DFT results

## ordered ZnS0.5Se0.5 in I-42d
Stillinger-Weber (force field) results
B0: 84 GPa